Computed values

Calculations on TiSbO$_{5}$C (Cmcm) with r²SCAN+U+rVV10 yield a heat of formation of -1.96 eV/atom. With r²SCAN+rVV10, we obtain for MgGe$_{2}$Bi$_{2}$ (P3) a heat of formation of -0.03 eV/atom. With r²SCAN+rVV10, we obtain for BiAuO(SO4) (P-1) a heat of formation of -1.16 eV/atom. With r²SCAN+U, we obtain for MnBa$_{2}$F$_{7}$ (C2/c) a heat of formation of -3.68 eV/atom.